Q: What does DFT-HSE06 give for BaSr3Bi2O (Immm) (remark: doubtful: the cell and its end members may not have kept one structure)?
A: The mixing energy relative to Ba4Bi2O and Sr4Bi2O in the I4/mmm structure is 53.34 meV per atom.